Computed values

Crystal  Case  Functional  Remark  Core-level O 1s binding-energy shift (relative to the same atom without the defect) [eV]
ZrO2 on Al2O3 (both amorphous)  O atom (bonded to 3 Zr at 2.12 to 2.21 Å; 1.9 Å from the defect's centre; 3.3 Å into the amorphous ZrO2 from the interface) at an O vacancy (charge 0; 4.2 Å into the amorphous ZrO2 from the interface) in a stack  HSE06 ΔSCF  atoms' shifts narrowly missed their lab check; one small model of the interface; includes a wider rearrangement of the stack  -0.50